DFT-PBEsol gives random substitution of iridium by molybdenum in Ir in No. 225 (c = 12.0/100 per lattice site) a minimum interatomic distance r_min for Mo-Mo pairs of 2.67 angstrom, a closest Mo···Ir contact of 2.64 angstrom and a minimum interatomic distance r_min for Ir-Ir pairs of 2.65 angstrom.